{"formula": "lutetium magnesium oxide (Lu2MgO4)", "sg": "Fd-3m", "case": "(100) surface", "xc": "DFT (r2SCAN)", "surface formation energy [J m-2]": 1.2}
{"formula": "SmBi3 intermetallic", "sg": "Pm-3m", "case": "(221) surface", "xc": "r2SCAN+rVV10", "remark": "perhaps lowered by a distortion", "surface formation energy [J m-2]": 0.6}
{"formula": "CsAu2Zn intermetallic", "sg": "R-3m", "xc": "DFT (r2SCAN)", "ρ_calc [g/cc]": 8.30, "ΔE vs. competing phases [meV/atom]": 51, "E_coh [eV per atom]": 2.53, "DOS at EF [per eV per atom]": 0.27}
{"formula": "Li2GeV2O8", "sg": "P-4", "xc": "DFT (r2SCAN)", "shear modulus μ [GPa]": 16, "Young's modulus E [GPa]": 41}
{"formula": "lanthanum aluminum titanium sulfide (La3AlTiS7)", "sg": "P63", "xc": "r2SCAN with independent particles and HSE06's gap", "electronic contribution to the relative permittivity at the independent-particle level": 8.01, "maximum theoretical power conversion efficiency (PCE) of a solar absorber layer 30 nm thick [%]": 11.3, "absorption coefficient at 589 nm [per μm]": 0.34}
{"formula": "Co2NiB", "sg": "Pnma", "case": "(101) surface", "xc": "DFT (r2SCAN)", "surface formation energy [J m-2]": 2.5}
{"formula": "SbSeS5", "sg": "P1", "xc": "hybrid DFT (HSE06)", "calculated Eg^dir [eV]": 2.41}
{"formula": "pyrite-type MgSe2", "xc": "DFT (r2SCAN)", "volume per atom [Å³ per atom]": 23}
{"formula": "TiTaRe2 intermetallic", "sg": "P3m1", "xc": "DFT (r2SCAN)", "volume per atom [Å³ per atom]": 16}
{"formula": "potassium gallium telluride (KGaTe2)", "sg": "C2/c", "xc": "r2SCAN+rVV10", "volume per atom [Å³ per atom]": 35}
{"formula": "SnGeTe2", "sg": "R3m", "xc": "r2SCAN's bands fitted to HSE06's (with spin-orbit coupling)", "HSE06+SOC band gap of the bands used [eV]": 0.38}
{"formula": "Li4CuGa2 intermetallic", "sg": "R-3m", "case": "(10-11) surface", "xc": "DFT (r2SCAN)", "WF [eV]": 2.8}
{"formula": "manganese iron silicide (Mn3FeSi4)", "sg": "R3", "case": "(3-1-21) surface", "xc": "DFT (r2SCAN)", "surface formation energy [J m-2]": 1.9}
{"formula": "iron cobalt boride (FeCo2B3)", "sg": "Cmcm", "case": "double counting: fixed, bands: r2scan, kelvin: 600", "xc": "r2SCAN+DMFT at 600 K with a fixed double counting, paramagnetic, with an assumed rate for phonons", "remark": "with mostly assumed scattering", "ρ_DMFT(600 K) [μΩ-cm]": 84}
{"formula": "cadmium zinc selenide (Cd4ZnSe5)", "sg": "R3m", "xc": "DFT (r2SCAN)", "calculated Kane energy parameter of the lowest vertical band-to-band transition [eV]": 6.07}
{"formula": "lithium carbide (LiC8)", "sg": "P6/mmm", "xc": "DFT (r2SCAN)", "calculated VBM–CBM gap [eV]": 0.0}
{"formula": "CaMg(TeO3)2", "sg": "P21/c", "xc": "DFT (r2SCAN)", "net spin moment [Bohr magnetons per atom]": 0.0}
{"formula": "MnCu intermetallic", "sg": "P4/nmm", "xc": "DFT (r2SCAN)", "E_f [eV per atom]": -0.1}
{"formula": "Rb3KLi2Fe2F12 (102)", "sg": "P4/nmm", "xc": "DFT (r2SCAN)", "surface formation energy [J m-2]": 0.4}
{"formula": "BiAsO3", "sg": "P21/c", "case": "scheme: MBD-FI, parts: layers", "xc": "HSE06+MBD-FI (on r2SCAN+D4's structures)", "exfoliation energy E_exf from HSE06 with the MBD-FI dispersion correction [meV Å⁻²]": 24.0}
{"formula": "BaCu2SiTe4", "sg": "Cc", "xc": "r2SCAN+rVV10", "E_f [eV per atom]": -0.6}
{"formula": "Cs2HfWB2O9", "sg": "Pna21", "xc": "DFT (r2SCAN)", "net spin moment [Bohr magnetons per atom]": 0.0}
{"formula": "In2P3N7", "sg": "P-421m", "case": "temperature: 300", "xc": "DFT (r2SCAN)", "largest principal value of the r2SCAN BTE lattice thermal conductivity tensor at 300 K [W/(m K)]": 3.02, "isotropic average of the lattice thermal conductivity tensor at 300 K without isotopic disorder (phonon Boltzmann equation, r2SCAN meta-GGA) [W/(m K)]": 2.52, "relative weight of four-phonon processes in the scattering of heat-conducting phonons at 300 K (r2SCAN Boltzmann transport) [%]": 17.7, "thermal-conductivity-weighted median phonon mean free path at 300 K from r2SCAN BTE calculations [nm]": 3.0, "r2SCAN phonon thermal conductivity in the a direction at 300 K from Boltzmann transport theory [W/(m K)]": 3.02, "b-axis lattice thermal conductivity at 300 K from the Boltzmann transport equation with r2SCAN [W/(m K)]": 3.02}
{"formula": "vanadium molybdenum oxide (V4Mo2O15)", "sg": "C2/m", "xc": "r2SCAN+U", "bulk modulus K [GPa]": 58}
{"formula": "antimony thiophosphate (SbPS4)", "sg": "C2", "xc": "r2SCAN+rVV10", "calculated VBM–CBM gap [eV]": 1.6}
{"formula": "ZrTiRu4Sn2 intermetallic", "sg": "P4/mmm", "case": "temperature: 300", "xc": "r2SCAN+rVV10", "relative weight of four-phonon processes in the scattering of heat-conducting phonons at 300 K (r2SCAN Boltzmann transport) [%]": 5.3, "thermal-conductivity-weighted median phonon mean free path at 300 K from r2SCAN BTE calculations [nm]": 38.9, "κL enhancement of the isotopically pure crystal over natural abundance at 300 K in r2SCAN with van der Waals interactions [%]": 22.1}
{"formula": "LiSr2AlBi2H2", "sg": "P-4m2", "xc": "hybrid DFT (HSE06)", "net spin moment [Bohr magnetons per atom]": 0.0}
{"formula": "DyMg7 intermetallic", "sg": "I4/mmm", "xc": "DFT (r2SCAN)", "hyperbolic bandwidth [eV]": 0.00, "chroma C*": 1, "CIELAB L*": 89, "a* value": 1, "b* value": 0.0, "lowest plasma energy Ep over electric-field directions [eV]": 4.13}
{"formula": "strontium tungsten oxide (SrW2O6)", "sg": "C2/m", "xc": "r2SCAN+U", "remark": "the magnetic order is undecided", "largest site-resolved magnetic moment [μ_B]": 0.45, "saturation magnetization [T]": 0.18, "ferromagnetic stabilization energy relative to the lowest competing magnetic order [meV per magnetic atom]": 0.0}
{"formula": "hafnium iridium hydride (HfIr3H)", "sg": "P4/mmm", "xc": "DFT (r2SCAN)", "volume per atom [Å³ per atom]": 13}
{"formula": "Ga2SnBi2 intermetallic", "sg": "I4/mmm", "case": "(001) surface", "xc": "r2SCAN+rVV10", "surface formation energy [J m-2]": 0.4}
{"formula": "gold tantalum telluride (Au3TaTe4)", "sg": "P-43m", "case": "temperature: 600, bands: hse06, carriers: holes, doping: 19", "xc": "strained cells' levels (r2SCAN, without spin-orbit coupling)", "hole deformation potential [eV]": 1.6}